Calculated properties

the gas-phase reaction Ru(TMM)(CO)$_2$ + N$_2$H$_4$ → Ru(NH$_2$)$_2$(TMM)(CO)$_2$ (tmm: trimethylenemethane) was studied in ωB97M-V//ωB97X-D3(BJ) (remark: this method missed its lab check on transition metals' reaction enthalpies; a species has a lower, rearranged form), where its ΔH$_{rxn}$ at 298 K equals 48.9 kJ/mol, its ΔG$_{rxn}$ (100 °C, 1 bar) equals 98.4 kJ/mol, its ΔG$_{rxn}$ (200 °C, 1 bar) equals 111.5 kJ/mol, its ΔG$_{rxn}$ (300 °C, 1 bar) equals 124.1 kJ/mol and its ΔG$_{rxn}$ (400 °C, 1 bar) equals 136.2 kJ/mol.